Simulation summary

## Cm6NiSi2 in P-62m, No. 189
DFT (r2SCAN) results
formation energy: -0.40 eV/atom

## Au3HSe2O8 in C2/m, No. 12
DFT (r2SCAN) results
V/N: 16.1 Å3/atom

## VHfMgN3 in P21/m, No. 11
DFT (r2SCAN) results
K0: 220 GPa

## L10 PdNi, double counting: fixed, bands: r2scan, kelvin: 600
r²SCAN+DMFT at 600 K with a fixed double counting results
minimum of the magnetic-ion character at the VBM and at the CBM (DMFT, 0 if gapless or if the gap is set by a wide band): 0.00 %